- Sc₂TiNbGe₂ [P4̄m2]: PET-OMat-S (machine-learned potential) (remark: without LO-TO splitting) highest phonon wavenumber at q = 0 (without LO–TO splitting) 291 cm^-1
- Na₂HgSiS₄ [I4̄2m], at the lattice parameters of Na₂HgSiSe₄: HSE06 (remark: without LO-TO splitting) highest phonon wavenumber at q = 0 (without LO–TO splitting) 476 cm^-1
- TaVWSi₆ [Fmm2]: HSE06 calculated band-gap energy 0.0 eV
- InGa3Sb4 [Pmm2]: HSE06 calculated direct gap Eg,dir 0.514 eV, directional harmonic mean hole mass ⟨1/mh*⟩⁻¹ 0.077 m_e; vs experimental value: Ga0.75In0.25Sb (alloy, F-43m): band gap 0.5 eV (polycrystal, 300 K, electrical and optical)